| Formula | Space group | System | Functional | Remark | Result |
|---|---|---|---|---|---|
| B-Ta2O5 | C2/c | vanadium (V, which isn't a vacancy) on Ta's site | DD-RSH-CAM | this method missed its lab check on levels | PL band width W(300 K) for hole capture by the -2 state 0.84 eV |
| clean Mo(110) | - | reaction MoO2Cl2 → MoO2Cl* + Cl* at a full inhibitor layer of benzotriazole (bound by benzotriazole → C6H5N3*; 2.0 per nm²), lateral cell area: 1.54 nm² | r2SCAN+rVV10 | not checked against measurements; the inhibitors move aside, over an unknown barrier | final-state energy with products adsorbed, relative to reactants at infinite separation -2.95 eV |
| clean Cu(111) | - | reaction [C4H9S]* + Hf(OiPr)4 → OiPr* + [C4H9S]Hf(OiPr)3* (Hf(OiPr)4 = tetraisopropoxohafnium) at a full inhibitor layer of butanethiol (bound by BuSH → C4H9S* + ½ H2; 6.1 per nm²), 1.48 nm² periodic slab, gas held at 10 Pa | transition-state theory on optB88-vdW//r2SCAN+rVV10 | not checked against measurements; a higher saddle may lie on the way; a surface atom is drawn up, over an unknown barrier; an inhibitor lifts off the surface, over an unknown barrier; an unconfirmed saddle; with estimated vibrations | common logarithm of the forward reaction rate coefficient (per second, from the adsorbed state) at 250 °C -11.2 |
| orthorhombic Pca2_1 ZrO2 with Ga and Sc on 3.12% and 3.12% of the cation sites and compensating V_O on 1.56% of the O sites | - | zero pressure, single Zr30GaScO63 SQS realization, lowest switching path found with all atoms free to move independently, 32 f.u. | DFT (LDA) | not checked against measurements | polarisation switching barrier 29.8 meV per formula unit |
| Ru2Al3 | I4/mmm | N in an interstitial position (N_i), p(N2) = 1 bar, compound formation neglected | DFT-r2SCAN | not checked against measurements | log10 of the nitrogen solubility (atoms per host atom) at 100 °C -10.3; log10 of the nitrogen solubility (atoms per host atom) at 400 °C -7.9; log10 of the nitrogen solubility (atoms per host atom) at 800 °C -6.8 |
| *CH3CH(CH2)OH → *CH3CH(CH)OH + *H over Co(0001) | - | - | optB88-vdW//rev-vdW-DF2 | the same calculation in rev-vdW-DF2 missed its lab check | activation barrier relative to the adsorbed reactant 0.49 eV |
| interstitially B-doped Σ5 (310)[001] STGB in Al3Sc (AuCu3 type) | - | solute concentration per unit boundary area: 0.95 nm⁻² | DFT-r2SCAN | not checked against measurements | segregation energy from the same sort of site in bulk Al3Sc (negative if bound) at the most stable site -1.05 eV |
| reaction of [Cu(H2O)6]²⁺ with C5H7O2⁻ in water to give [Cu(C5H7O2)(H2O)4]⁺ and 2 H2O | - | ligand, in any protonation state: acetylacetonate | ωB97M-V/SMD//B3LYP-D4 with 12 explicit outer waters | this method missed its lab check; the method's mean absolute error on like measurements is 1.8 log units | decadic logarithm of the complexation constant at 25 °C 11.8; standard-state reaction Gibbs free energy (25 °C) -67.6 kJ mol⁻¹ |
| low-density amorphous structure of InGaZnO4 at 5.24 grams per cubic centimetre | - | Ga atom (bonded to 5 O; 3.30 Å from the defect) at interstitial H (charge -1; as H on metal; nearest metals Ga at 1.6 Å, Zn at 1.8 Å, Ga at 3.0 Å, Zn at 3.2 Å and Ga at 3.3 Å) | LAK on r2SCAN geometries | such values missed their lab check; a learned potential made the glass; usually not the lowest form at this charge | nuclear quadrupole coupling constant C_Q of ⁷¹Ga 13.2 MHz |
| clean W(110) | - | full inhibitor layer of trimethoxy(phenyl)silane (bound by SiPh(OMe)3 → SiC9H13O3* + ½ H2), 1.3 molecules per nm² in a 1.48 nm² surface cell | RPBE//r2SCAN+rVV10 | r2SCAN+rVV10 missed its lab check on layers' densities and losses; a molecule has in effect broken | mean reaction energy per molecule 0.11 eV; reaction energy for returning the most weakly bound molecule to the layer 0.85 eV |
| P42/nmc tetragonal HfO2, Gd on 6.25% of cation sites, compensating O vacancies on 1.56% of O sites | - | on a (001) polar-phase template at +2% epitaxial strain, in its own energetically favored orientation, one Hf30Gd2O63 quasirandom configuration | r2SCAN+rVV10 | the tetragonal cell is distorted, and is tetragonal only on average | average effective coordination number of Gd 7.5; mean bond length at Gd sites 2.360 angstrom; average effective coordination number of Hf 6.2; mean bond length at Hf sites 2.117 angstrom; average effective coordination number of O 3.2; mean bond length at O sites 2.126 angstrom |
| amorphous GeS2 | - | reaction Ge-S + HF → Ge-F + H-S of one molecule with one Ge-S bond, at one 2.27 Å bond picked as typical, with the attacked Ge bonded to 4 S, and the leaving S to 2 Ge at an angle of 82° to the bond | PBE0-D3(BJ) on r2SCAN+rVV10 geometries | the same calculation in r2SCAN+rVV10 missed its lab check on reaction energies; a learned potential made the glass | ΔEr with respect to the isolated gas molecule and the empty glass host (exothermic if < 0) -0.06 eV |